Simulation summary

We ran r²SCAN on the Be-C pair (Be_Al–C_N) in 2H-AlN (charge +4, C1 symmetry, local vibrational mode: the highest of 3, mainly a stretch of N-C) and found that its harmonic isotope shift ν(¹³C) − ν(¹²C) for substitution of the defect C atom is -24.5 cm-1 and its change in harmonic vibrational frequency upon ¹⁵N labeling of one ¹⁴N located 1.37 Å from the C of the defect is -13.2 cm-1.

When the 12 O atoms (those within 4 Å of the defect) at an O vacancy holding one H (charge -1; as H on metal; the missing O was bonded to 1 In and 2 Zn; nearest metals Zn at 1.9 Å, Zn at 2.0 Å, In at 2.4 Å, In at 2.7 Å and Zn at 2.8 Å) in amorphous mixed oxide of indium, gallium and zinc in the atomic proportions 5:1:6 is calculated with r²SCAN (remark: not checked against measurements; a learned potential made the glass; metals trap two of the electrons, and in HSE06 such forms are almost never as stable as charge +1; without the cell's charged background, about 0.2 eV higher per unit of positive charge), the mean O 1s ΔBE (initial state, same atoms, defective minus defect-free) is 0.09 eV.

We ran r2SCAN-D4/SMD//B3LYP-D4 on the aqueous cleavage of the Si-N bond of Si(NHSiH3)F2-NHSiH3 (a cluster model of silicon nitride) by F⁻ with NH4⁺ (3 further explicit waters, etchant at 1 mol/L, its parts already together, an alternative to the lowest path found, associative path) (remark: this method missed its lab check; ωB97M-V's Si-N barriers are far below those from measured etch rates) and found that its Gibbs free energy of activation ΔG‡ at 25 °C for the greatest climb from the reactants or any previously reached minimum is 54.6 kJ/mol.

We ran RPBE on r2SCAN geometries on Cd on Ti's site in Ti (P63/mmc) (remark: not checked against measurements) and found that its heat of solution of Cd from bulk cadmium is 0.27 eV.

When an unsupported (010) nanosheet comprising 6 cationic layers of orthorhombic Pca21-Hf₀.₅Zr₀.₅O₂ (polar axis c, Hf and Zr in alternate planes, at +3% biaxial strain, bare) is calculated with r2SCAN+rVV10 (remark: not checked against measurements; it may have no barrier to the lower form; only metastable), the longitudinal surface stress along the 5.21 Å edge of the surface cell (negative if compressive) is -2.54 N/m, the surface stress f⊥ (perpendicular to the 5.21 Å cell edge, positive for tension) is 1.69 N/m and the shear surface stress abs(f12) (axis 1 along the 5.21 Å lattice vector) is 0.02 N/m.

When Au interstitial in a-Ta₃₆Si₁₄N₅₀ (relaxed from the largest voids, mean over sites) is calculated with PBEsol on r2SCAN geometries (remark: not checked against measurements; a learned potential made the glass; the glass settled further at some sites; an estimate, as the glass settled further at some sites), the heat of solution relative to bulk Au is 1.13 eV.

We ran rev-vdW-DF2 on the band of the umbrella of CH3 bonded to C (2 modes per cell) at the reacting site after the step ZnEt2 → ZnEt* + Et* on Ru(0001) with no preadsorbed species (1.0 nm² cell) (remark: such values missed their lab check in r2SCAN+rVV10; the product may have lower forms) and found that its harmonic freq. (intensity-weighted avg.) is 1357 cm-1.

When an O atom (bonded to 3 Ga at 1.83 to 1.99 Å) in amorphous Ga2O3 (defect-free, quenched sample 7) is calculated with r²SCAN (remark: such values missed their lab check; a learned potential made the glass), the nuclear quadrupole coupling constant C_Q of ¹⁷O is 6.04 MHz and the EFG tensor asymmetry is 0.25.

When adsorbed Nb(CH₃)₃Cl₂ on Si-terminated NbSi₂(101̄2) carrying 16.9 pre-adsorbed Nb per nm² (1.53 nm² cell) is calculated with RPBE//rev-vdW-DF2 (remark: the same calculation in rev-vdW-DF2 missed its lab check on clean surfaces; the surface itself rearranges; the layer rearranges into a lower form than its reference; an adsorbed state may be short-lived; it may split as it lands; the layer is metastable), the adsorbate binding energy (negative = attractive) is -3.31 eV and the adsorption energy penalty vs. the clean surface (positive = weaker binding) is -3.73 eV.

When the Mg-Cu pair (Mg_Al–Cuᵢ) in alpha-Al₂O₃ (#167) (charge -1, spin 1/2, about C3 symmetry, nucleus: Al with 3 O at 1.79 Å and 1 Cu at 2.12 Å, with the most spin) is calculated with HSE (remark: this charge is never the stable one; the isotropic part lacks core polarization), the principal ²⁷Al hyperfine coupling of smallest magnitude is 1211 MHz, the principal ²⁷Al hyperfine coupling of second-largest magnitude is 1211 MHz and the largest-magnitude principal component of A(²⁷Al) is 1315 MHz.

When an O atom (bonded to 1 In and 2 Zn; 3.09 Å from the defect) at an O vacancy (charge +2; the missing O was bonded to 2 In and 2 Ga; nearest metals Ga at 2.4 Å, In at 2.5 Å, Ga at 2.6 Å, In at 2.9 Å and In at 3.6 Å) in amorphous mixed oxide of indium, gallium and zinc in the atomic proportions 2:3:1 is calculated with r²SCAN (remark: not checked against measurements; a learned potential made the glass; without the cell's charged background, about 0.2 eV higher per unit of positive charge; with the core hole its sign may differ), the O 1s binding energy shift in the initial-state approximation, relative to the O mean in the pristine film is -0.30 eV and the ΔEB(O 1s, initial state) with respect to the same site in the defect-free cell is 0.51 eV.

When the reaction SiHCl3* → SiHCl2* + Cl* on Si-terminated Mo3Si(110) precovered with 3.0 CO per nm² (1.35 nm² cell) is calculated with harmonic transition-state theory on optB88-vdW//rev-vdW-DF2 (remark: the same calculation in rev-vdW-DF2 missed its lab check on clean surfaces' barriers; any barrier to entering the layer is left out; DFT didn't follow the whole path), the log10 of the reactive uptake coefficient at 300 °C, excluding site blocking by the layer is -0.1.

When the breaking of the Zr-O bond by H₃PO₄(aq) in zirconium silicate modeled as the cluster Zr(OSiH₃)₂(OH)-OSiH₃ (3 further explicit waters, etchant at 1 mol/L, a path on which the metal first binds the new group) is calculated with ωB97M-V/SMD//B3LYP-D4 (remark: this method missed its lab check; the change with temperature is unreliable; the metal has fewer neighbors than in many solids, so may react far more easily than its film; the metal may hold too few waters; ωB97M-V's barriers on metals are below measured ones; forms with a further bridge, which can be much lower, were left out), the Gibbs free energy of activation ΔG‡ at 80 °C for the greatest climb from the reactants or any previously reached minimum is 52.0 kJ/mol, the log10 k (Eyring, per bond, k in s⁻¹, 80 °C, 1 M etchant) is 5.2, the Gibbs free energy of activation ΔG‡ at 160 °C for the greatest climb from the reactants or any previously reached minimum is 52.0 kJ/mol and the log10 k (Eyring, per bond, k in s⁻¹, 160 °C, 1 M etchant) is 6.7.

We ran DFT-LDA on Pca2₁ ZrO₂ ((011) film at +3% biaxial strain, uniform polarization reversal with oxygen crossing the cation planes, through Pbcm) (remark: not checked against measurements) and found that its ΔEsw (switching barrier) is 128.3 meV per formula unit and its spontaneous polarisation along c, taken as half the switched charge is 70.0 μC/cm².

We ran HSE06 on r2SCAN+rVV10 geometries on lanthanum-doped HfO₂ in the polar Pca2_1 phase, La on 6.25% of cation sites with compensating V_O on 1.56% of O sites ((001) film at 0% biaxial strain, one quasi-random Hf30La2O63 cell, uniform polarization reversal with oxygen crossing the cation planes, through Pbcm) (remark: not checked against measurements) and found that its ΔEsw (switching barrier) is 180.8 meV per formula unit.

When an O atom (bonded to 1 In and 2 Ga; 3.86 Å from the defect) at an O vacancy (charge +2; the missing O was bonded to 3 Ga; nearest metals Ga at 2.4 Å, Ga at 2.8 Å, Ga at 2.9 Å, Ga at 3.2 Å and Ga at 3.3 Å) in amorphous In-Ga-Zn oxide (In:Ga:Zn = 1:4:1) is calculated with HSE06 on r2SCAN geometries (remark: such values missed their lab check; a learned potential made the glass; includes a lasting rearrangement of the glass), the nuclear quadrupole coupling constant C_Q of ¹⁷O is 3.66 MHz.

We ran PBEsol on HSE06 geometries on the S-Cu pair (S_O–Cuᵢ) in low quartz (SiO₂) (charge 0, spin 1/2, about C1 symmetry, nucleus: O with 2 Si at 1.61 to 1.63 Å, 3.4 Å from the atom with the most spin) (remark: this charge is never the stable one) and found that its ¹⁷O A_iso is -10.0 MHz, its anisotropic ¹⁷O hyperfine coupling constant b (A∥ = a + 2b) is -2.33 MHz, its CQ(¹⁷O) is -5.03 MHz and its ∫(ρ↑ − ρ↓) dV over the atom's Voronoi cell is 0.016 electrons.

We ran r²SCAN on a substrate-free layer, 1.25 nm thick, parallel to the (101) plane of IrSi (#62) (18 atomic layers, both faces Ir-terminated and cut 0.21 Å above the next Si layer) (remark: magnetic here, unlike the bulk, perhaps spuriously) and found that its relaxed d_1,2 (top layer = 1) is 0.051 Å, its relaxed d_2,3 (top layer = 1) is 0.489 Å and its relaxed d_3,4 (top layer = 1) is 1.049 Å.

We ran r2SCAN+rVV10 on the reaction Ga(CH3)3(g) → Ga(CH3)2* + CH3* (dissociative adsorption; Ga(CH3)2 goes to the Ge atom and CH3 to the Sn atom) at neighbouring atoms of two dimers in one row (bare Ge and bare Sn) on Ge(001)-(2×1) with all other surface sites capped by H (2.56 nm² cell) (remark: not checked against measurements) and found that its ΔE_ads before reaction (negative if bound) is -0.75 eV and its reaction energy with the separated reactants as the zero of energy, to the product is -1.95 eV.

We ran HSE06-D3(BJ)//r2SCAN+rVV10 on the etch step (*Ge)2(*GeI)GeI + I(g) → (*Ge)2GeI2 + *GeI• (I• breaking the Ge-Ge dimer bond) on Ge(100)-(2×1):I with one I on each dimer atom (1.28 nm² cell) (remark: not checked against measurements; without the halogen atom's spin-orbit coupling) and found that its adsorption energy of the reactant in the initial state, negative when bound is -0.58 eV.

When an In atom (bonded to 5 O; 3.09 Å from the defect) at an O vacancy holding one H (charge +1; as H on metal; the missing O was bonded to 3 In; nearest metals In at 2.0 Å, In at 2.3 Å, In at 2.4 Å, In at 3.1 Å and In at 3.2 Å) in amorphous In-Zn-O with In:Zn = 2:1 is calculated with r²SCAN (remark: such values missed their lab check, which had only other elements; a learned potential made the glass; the structure isn't a minimum in HSE06), the ¹¹⁵In quadrupolar coupling constant C_Q is 131 MHz and the EFG tensor asymmetry is 0.21.

When the SiH₃N(CH₃)₂* → N(CH₃)₂* + SiH₃* step on a mixed Co/Si-terminated CoSi(100) slab carrying 4.3 co-adsorbed PF₃ per nm² (1.17 nm² cell) is calculated with harmonic transition-state theory on RPBE//rev-vdW-DF2 (remark: an adsorbed state may be short-lived; only an estimate, as no saddle converged; may be too fast, as any rise to the separated fragments isn't counted), the log10 of the forward rate constant in s⁻¹ at 200 °C is -22.7, the log10 of the forward rate constant in s⁻¹ at 300 °C is -16.8 and the log10 of the forward rate constant in s⁻¹ at 400 °C is -12.7.

When La on In's site in InAlP2 (P-4m2) is calculated with r2SCAN with HSE06 band edges, the only thermodynamically stable charge state is 0.00 e.

When a (111) superlattice of perovskite BaTiO3 and CaTiO3 (2 and 2 cation planes in turn, stress-free, space group R3, pseudocubic axes a ≤ b ≤ c) is calculated with DFT-LDA (remark: the same calculation in r2SCAN+rVV10 missed its lab check; the cell is polar, so this may be a frozen ferroelectric's response), the frequency of the a-polarised soft phonon is 176 cm-1, the polar soft-mode frequency ωSM along b is 176 cm-1, the soft phonon frequency for polarization along c is 176 cm-1, the soft-mode fraction of the ionic dielectric constant along a is 0.21, the Δε_soft/ε_ion along b is 0.21 and the fraction of the c-axis ionic permittivity due to the soft mode is 0.21.

When interstitial O in amorphous In-Ga-Zn oxide (In:Ga:Zn = 4:2:3) (at a site where it rests at charge 0 as a peroxide ion, with O bonded to In at 2.14 Å, In at 2.25 Å, In at 2.34 Å, and O bonded to In at 2.15 Å) is calculated with HSE (remark: a learned potential made the glass; not checked against measurements, and a related check on crystals missed; the RPA puts such levels lower in energy; one site in one model; includes a lasting rearrangement of the glass), the charge-state transition level (2-/0) under the CBM is 0.63 eV.

We ran r2SCAN+rVV10//rev-vdW-DF2 on the reaction TiCpCl3* → Ti(cyclo[CCHCHCHCH])Cl3* + H* on Si-terminated C54-TiSi2(111) precovered with 17.6 Ti per nm² (1.36 nm² cell) (remark: the same calculation in rev-vdW-DF2 missed its lab check on clean surfaces' barriers; the program warned about an electronic state; an adsorbed state may be short-lived; it may split as it lands; only an estimate, as no saddle converged; further bonds break past the saddle) and found that its intrinsic activation energy of the surface step, from the adsorbed reactant is 0.49 eV.

We ran LAK on r2SCAN geometries on an In atom (bonded to 5 O; to 6 O without the defect; 2.07 Å from the defect) at an O vacancy (charge 0; the missing O was bonded to 4 In; nearest metals In at 1.7 Å, In at 2.1 Å, In at 2.1 Å, In at 2.3 Å and Ga at 3.3 Å) in amorphous mixed oxide of indium, gallium and zinc in the atomic proportions 3:2:1 (remark: such values missed their lab check, which had only other elements; a learned potential made the glass) and found that its ¹¹⁵In quadrupolar coupling constant C_Q is 233 MHz.

When the reaction Mo(CH2CHCH2)Cp(CO)2* → Mo(CH2CHCH2)(CO)2* + (Cp)* on Mo(110) precovered with 1.1 (Cp) per nm² (1.75 nm² cell) is calculated with harmonic transition-state theory on optB88-vdW//rev-vdW-DF2 (remark: the same calculation in rev-vdW-DF2 missed its lab check on clean surfaces' barriers; the saddle has no imaginary mode on a rigid slab; a lower path may have been missed; DFT didn't follow the whole path; may be too fast, as any rise to the separated fragments isn't counted), the log10 of the reactive uptake coefficient at 300 °C, excluding site blocking by the layer is 0.0.

We ran ωB97M-V/SMD//B3LYP-D4 with 12 explicit outer waters and a learned potential's vibrations on the aqueous conversion of [WO2(C2H3O2)2(OH)(H2O)]⁻ (octahedral, singlet, ligand bound by 2 carboxyl O) to [WO2(C2H3O2)2(OH)]⁻ (octahedral, singlet, ligand bound by 3 carboxyl O) (balanced by liquid water; ligand, in any protonation state: acetate) (remark: not checked against measurements; unsure by about 10 kJ/mol) and found that its standard Gibbs energy change (ΔG°, 25 °C) is 15.0 kJ/mol.

When the Ca-vacancy pair (Ca_Ga–V_Ga) in α-GaN (net spin 2 μB at charge +2 and 1 μB at charge +1) is calculated with HSE (remark: the same atoms are lower as another defect; such barriers missed their lab check, and real ones can be far lower), the classical h⁺ capture barrier (CCD curve crossing, q_initial = +1) is 0.03 eV and the Marcus-theory energy barrier to hole capture, initial charge +1 is 0.02 eV.

When F on 1L 1T-HfSe₂ (one adsorbed atom) is calculated with r2SCAN+rVV10 (remark: this method missed its lab check on barriers; may depend on the cell and k-mesh), the Ed (hopping, easiest direction) is 0.841 eV.

We ran HSE06 (partly with r2SCAN force constants) + T-matrix and Boltzmann transport on interstitial Ta in zinc-blende GaAs (#216) (charge +2, 3 unpaired electrons, no free-carrier scattering) (remark: the same calculation in r2SCAN missed its lab check on dopants that give free carriers; the defect's scattering is probably a little low; leaves out scattering by the defect's spin or reorientation) and found that its lattice thermal conductivity at 300 K for a defect concentration of 1 × 10¹⁷ cm⁻³ is 46.1 W/(m·K), its phonon thermal conductivity at 300 K and a defect density of 1 × 10¹⁸ cm⁻³ is 45.4 W/(m·K), its lattice heat conductivity for 1 × 10¹⁹ defects per cubic centimeter at 300 K is 40.1 W/(m·K), its κph (T = 300 K, N_def = 1 × 10²⁰ cm⁻³) is 22.6 W/(m·K) and its κph (T = 300 K, n_def = 1 × 10²¹ cm⁻³) is 8.08 W/(m·K).